Simulation summary

crystal	space group	system	theory	remark	classical activation energy for hole capture at charge +2, from the CC diagram [eV]	Marcus barrier for hole capture in charge state +2 [eV]
monoclinic HfO2	P21/c	Te on O's site, on the O site with 3 Hf neighbours at a mean 2.08 Å, net spin 1 μB at charge +3 and 0 μB at charge +2, in a metastable form at charge +3	DFT (r2SCAN)	it has rearranged away from the named sites; one charge is never the lowest (negative U); the host also self-traps holes; such barriers missed their lab check, and real ones can be far lower	0.03	0.02